| crystal | symmetry | method | calculated smallest direct gap [eV] |
|---|---|---|---|
| CaMg$_{2}$Bi$_{2}$ | P$\bar{3}$m1 | HSE06@PBE | 1.158 |